Computed values

formula	symmetry	system	method	remark	result	measured
Sn₃In₃Ni₅Rh	Pmm2, No. 25	Sb atom occupying a Sn lattice site (next to 3 In, 4 Ni and 2 Rh), 1 out of 6	HSE06	-	substitution energy 0.1 eV	-
Ti12CuNi3	I4/mmm	-	PBEsol+DMFT	-	largest long-lived d-shell local moment in the paramagnetic state 0.180 Bohr magnetons; largest instantaneous d-shell magnetic moment 1.674 Bohr magnetons; quasiparticle mass renormalization 1.232	-
RbFr₄Br₅(010) surface	Immm, No. 71	slab thickness = 7.3 Å	sX-LDA	-	ionization potential 6.4 eV	-
Cs2PdS2	Immm	-	PBEsol+DMFT	-	largest long-lived d-shell local moment in the paramagnetic state 0.031 Bohr magnetons; largest instantaneous d-shell magnetic moment 0.789 Bohr magnetons	-
Ga₃RuY₃Ge₂	P6̄2m, No. 189	-	PBEsol	-	density of states within about 0.2 eV of the Fermi energy 0.371 states/eV per atom; GH 62.02 GPa; aggregate Young's modulus Y (VRH) 153.8 GPa; stiffness matrix element C11 155.9 GPa; stiffness matrix element C12 49.92 GPa; stiffness matrix element C13 75.59 GPa	-
NpI₃	P6₃/m, No. 176	-	PBEsol	not the ground state	lattice parameter a 8.548 Å; c lattice constant 4.530 Å; mass density 7.158 g/cm3; nearest-neighbor distance averaged over all atoms 3.206 Å; min. internuclear distance 3.206 Å	NpI3 (Cmcm): density = 6.82 g/cm³ (298 K)
Ir₃HfCa₂	P6₃/mmc, No. 194	-	PET-OMat-S (machine-learned potential)	-	bulk modulus 132 GPa	-
HfSb₃	Cmcm, No. 63	-	LDA	-	volume 24 Å³/atom	-
Ta2W2S7Se	Cm	P substituting for S (site 7 of 7), 1 in 21	r²SCAN+D3(BJ)	-	density of states within about 0.4 eV of the Fermi energy 0.307 states/eV per atom	-
Ca₃Al₃Si₂TaO₁₄	P321, No. 150	neutral O monovacancy (next to 1 Al and 1 Si), supercell of 46 atoms	HSE06	-	theoretical largest energy gap near the Fermi level 4.835 eV; theoretical energy gap between occupied and unoccupied states 4.835 eV	-
InAg₃	C2/m, No. 12	Cd atom occupying an In lattice site, 1 out of 8	LDA	doubtful: it includes the strain energy of another functional's geometry	substitution energy 0.0 eV	-
Sc₂SiGeO₇	Imma, No. 74	-	r²SCAN0	-	theoretical VBM–CBM gap 6.5 eV	-
Ni6In2C	Fm-3m	(111) surface, 13.0 Å film	r²SCAN+rVV10	-	density of states within about 0.2 eV of the Fermi energy 0.566 states/eV per atom	-
Li2MgZrSe4	P2/m	neutral Zr-on-Mg antisite, 32-atom cell, from the pure elements	HSE06	doubtful: it includes the strain energy of another functional's geometry	defect formation enthalpy ΔHf -0.2 eV	-
W₂B₃(010) surface	Imm2, No. 44	slab thickness = 12.3 Å	HSE06	-	theoretical VBM–CBM gap 0.0 eV	-
Ag2HgBr4	I-4	-	LDA	-	effective mass of electrons 0.18 m_e	-
Sn₃Ge₃Se₅Te	P3m1, No. 156	neutral native Se interstitial, 36-atom simulation cell, with respect to the elemental phases	BLYP	doubtful: it includes the strain energy of another functional's geometry	defect formation enthalpy ΔHf 3.8 eV	-
CdAg₂GeTe₃S	P1, No. 1	-	r²SCAN+D3(BJ)	doubtful: it includes the strain energy of another functional's geometry	mixing energy relative to Ag₂CdGeTe₄ and Ag₂CdGeS₄ in the I4̄ structure 15.88 meV atom⁻¹	-
Hf4GeSi	I422	(100) surface, 9.8 Å film	r2SCAN	-	electron work function 3.0 eV	-
InZr₃N₂	P6₃/mmc, No. 194	-	HSE06	-	density of states within about 0.4 eV of the Fermi energy 0.404 states/eV per atom	-
Ga₂Ti₂Y(100) surface	I4/mmm, No. 139	slab thickness = 4.0 Å	PBEsol+SOC	doubtful: it includes the strain energy of another functional's geometry	surface energy γ 1.7 J/m^2	-
UPTe	I4/mmm	Se substituting for P, 1 in 10	BEEF-vdW	-	density of states within about 0.4 eV of the Fermi energy 1.704 states/eV per atom; degree of spin polarisation around EF 76.12 %; total spin magnetic moment of the cell 18.73 Bohr magnetons; highest spin moment of any atom 1.955 Bohr magnetons	-
Zn₂IrMgO₆	R3, No. 146	neutral Ir monovacancy, supercell of 40 atoms	r2SCAN	-	density of states within about 0.4 eV of the Fermi energy 0.480 states/eV per atom	-
AlNbZrC	P3̄m1, No. 164	Sn atom occupying an Al lattice site, 1 out of 8	r²SCAN+SOC	-	density of states within about 0.4 eV of the Fermi energy 0.360 states/eV per atom	-